Relaxed structures from a DFT study of SiH2(CH3)2 adsorbed on W(110)

They can include metastable forms and reference structures, such as a clean host or a free molecule. Learned potentials proposed many of the starting structures, and made any amorphous part.

A slab (C2H8SiW64), relaxed in rev-vdW-DF2 with the first 32 atoms held:
75
Lattice="10.9878 0 0 -3.6626 10.3594 0 0 0 25" pbc="T T F"
W 0 0 6
W 2.747 0 6
W 5.494 0 6
W 8.241 0 6
W -0.916 2.59 6
W 1.831 2.59 6
W 4.578 2.59 6
W 7.325 2.59 6
W -1.831 5.18 6
W 0.916 5.18 6
W 3.663 5.18 6
W 6.41 5.18 6
W -2.747 7.769 6
W 0 7.769 6
W 2.747 7.769 6
W 5.494 7.769 6
W 0.916 1.295 8.243
W 3.663 1.295 8.243
W 6.41 1.295 8.243
W 9.156 1.295 8.243
W 0 3.885 8.243
W 2.747 3.885 8.243
W 5.494 3.885 8.243
W 8.241 3.885 8.243
W -0.916 6.475 8.243
W 1.831 6.475 8.243
W 4.578 6.475 8.243
W 7.325 6.475 8.243
W -1.831 9.064 8.243
W 0.916 9.064 8.243
W 3.663 9.064 8.243
W 6.41 9.064 8.243
W 5.483 0.005 10.494
W 8.24 0 10.491
W 10.984 0.002 10.492
W 1.839 2.574 10.484
W 4.57 2.606 10.484
W 7.328 2.587 10.487
W 10.069 2.592 10.487
W -1.83 5.18 10.491
W 0.926 5.175 10.494
W 3.665 5.192 10.472
W 6.414 5.178 10.492
W 0.005 7.765 10.49
W 2.742 7.774 10.49
W 5.495 7.771 10.495
W 8.24 7.768 10.495
W -0.918 10.347 10.472
W 0.896 1.282 12.643
W 6.428 1.297 12.649
W -0.018 3.882 12.649
W 5.514 3.898 12.643
W 4.577 6.482 12.643
W -1.83 9.057 12.643
W 3.671 1.291 12.727
W 9.15 1.292 12.661
W 2.739 3.889 12.727
W 8.248 3.888 12.661
W -0.917 6.471 12.66
W 1.825 6.485 12.66
W 7.325 6.477 12.667
W 0.922 9.055 12.66
W 3.664 9.068 12.66
W 6.409 9.062 12.667
H 4.053 1.081 14.507
H 2.357 4.104 14.506
Si 3.206 2.592 14.928
H 0.944 1.62 15.497
H 5.477 3.55 15.49
C 1.84 1.942 16.056
C 4.575 3.246 16.05
H 2.207 1.077 16.63
H 4.215 4.126 16.607
H 4.881 2.475 16.776
H 1.524 2.722 16.767

A slab (C2H8SiW64), relaxed in rev-vdW-DF2 with the first 32 atoms held:
75
Lattice="10.9878 0 0 -3.6626 10.3594 0 0 0 25" pbc="T T F"
W 0 0 6
W 2.747 0 6
W 5.494 0 6
W 8.241 0 6
W -0.916 2.59 6
W 1.831 2.59 6
W 4.578 2.59 6
W 7.325 2.59 6
W -1.831 5.18 6
W 0.916 5.18 6
W 3.663 5.18 6
W 6.41 5.18 6
W -2.747 7.769 6
W 0 7.769 6
W 2.747 7.769 6
W 5.494 7.769 6
W 0.916 1.295 8.243
W 3.663 1.295 8.243
W 6.41 1.295 8.243
W 9.156 1.295 8.243
W 0 3.885 8.243
W 2.747 3.885 8.243
W 5.494 3.885 8.243
W 8.241 3.885 8.243
W -0.916 6.475 8.243
W 1.831 6.475 8.243
W 4.578 6.475 8.243
W 7.325 6.475 8.243
W -1.831 9.064 8.243
W 0.916 9.064 8.243
W 3.663 9.064 8.243
W 6.41 9.064 8.243
W 2.754 0.017 10.47
W -0.915 2.589 10.485
W 1.828 2.594 10.487
W 4.578 2.59 10.496
W 7.331 2.587 10.493
W 0.907 5.186 10.489
W 3.657 5.181 10.487
W 6.396 5.167 10.47
W 9.148 5.188 10.502
W -2.744 7.767 10.472
W -0.01 7.775 10.502
W 2.748 7.769 10.485
W 5.501 7.765 10.496
W -3.656 10.354 10.496
W 1.836 10.355 10.493
W 4.581 10.357 10.489
W 3.662 1.298 12.646
W 5.491 3.884 12.646
W 8.242 3.86 12.649
W 0.94 9.072 12.649
W 0.907 1.306 12.658
W 6.413 1.293 12.664
W 9.156 1.29 12.666
W -0.001 3.866 12.651
W 2.741 3.889 12.655
W -0.878 6.448 12.702
W 1.848 6.481 12.651
W 4.565 6.479 12.658
W 7.305 6.466 12.712
W -1.83 9.086 12.712
W 3.667 9.066 12.666
W 6.383 9.083 12.66
H 7.348 6.275 14.516
H -1.635 9.109 14.516
Si -2.553 7.632 14.746
H -0.368 6.09 14.85
C -1.118 6.617 15.505
H 6.608 8.915 15.874
H -1.547 5.811 16.12
H -0.504 7.29 16.124
C 7.466 8.316 16.217
H 7.083 7.492 16.838
H -2.877 8.96 16.833

A slab (C2H8SiW64), relaxed in rev-vdW-DF2 with the first 32 atoms held:
75
Lattice="10.9878 0 0 -3.6626 10.3594 0 0 0 25" pbc="T T F"
W 0 0 6
W 2.747 0 6
W 5.494 0 6
W 8.241 0 6
W -0.916 2.59 6
W 1.831 2.59 6
W 4.578 2.59 6
W 7.325 2.59 6
W -1.831 5.18 6
W 0.916 5.18 6
W 3.663 5.18 6
W 6.41 5.18 6
W -2.747 7.769 6
W 0 7.769 6
W 2.747 7.769 6
W 5.494 7.769 6
W 0.916 1.295 8.243
W 3.663 1.295 8.243
W 6.41 1.295 8.243
W 9.156 1.295 8.243
W 0 3.885 8.243
W 2.747 3.885 8.243
W 5.494 3.885 8.243
W 8.241 3.885 8.243
W -0.916 6.475 8.243
W 1.831 6.475 8.243
W 4.578 6.475 8.243
W 7.325 6.475 8.243
W -1.831 9.064 8.243
W 0.916 9.064 8.243
W 3.663 9.064 8.243
W 6.41 9.064 8.243
W 5.484 0.005 10.502
W 8.242 0 10.485
W -0.912 2.588 10.489
W 1.838 2.585 10.496
W 4.585 2.606 10.47
W 7.33 2.586 10.493
W -1.826 5.177 10.493
W 0.916 5.179 10.485
W 3.659 5.184 10.487
W 6.409 5.18 10.496
W -0.008 7.777 10.502
W 2.738 7.776 10.489
W 5.489 7.771 10.487
W 8.228 7.757 10.47
W -3.656 10.355 10.496
W -0.913 10.357 10.471
W 6.433 1.302 12.649
W 5.493 3.888 12.646
W -0.914 6.45 12.649
W 7.322 6.474 12.646
W 0.889 1.314 12.66
W 3.663 1.316 12.711
W 9.161 1.297 12.666
W 0 3.88 12.666
W 2.738 3.896 12.658
W 8.244 3.883 12.664
W 1.831 6.457 12.651
W 4.572 6.479 12.656
W 0.953 9.038 12.702
W -1.851 9.056 12.711
W 3.679 9.071 12.651
W 6.396 9.069 12.658
H 3.857 1.341 14.516
H -1.81 8.866 14.516
Si -0.726 10.225 14.746
H 1.455 8.683 14.853
C 0.707 9.211 15.508
H 1.11 1.157 15.864
H 0.278 8.406 16.125
H 1.323 9.884 16.126
C 1.963 0.554 16.212
H 2.608 1.196 16.831
H -2.089 10.092 16.832
